DFT results

PBEsol gives NaHf<sub>2</sub>Nb<sub>2</sub>Ge<sub>2</sub>O (P4/nmm) a ρ of 8.68 g/cm^3, an E<sub>compound</sub> − E<sub>competing</sub> phases of 130 meV atom⁻¹ and a density of states at the Fermi energy of 0.37 per eV per atom. r²SCAN gives Fe3Cd (P42/mcm) a ρ of 8.32 g/cm^3, an E<sub>compound</sub> − E<sub>competing</sub> phases of 183 meV atom⁻¹, a cohesive energy of 3.58 eV atom⁻¹ and a density of states at the Fermi energy of 0.69 per eV per atom.